Computed values

Compound & Method & Remark & Reaction energy for separately adsorbed reactants and products [eV] \\
\hline
the reaction CHCHCHCH(CH)O* + O* → CHCHCHCH(C)O* + OH* on Mo(111) & RPBE//rev-vdW-DF2 & not checked against measurements & -0.29 \\
cyclo[C(C)CHCHCHCH]* → cyclo[C(C)CCHCHCH]* + H* on Ru(0001) & RPBE//rev-vdW-DF2 & not checked against measurements & 0.34 \\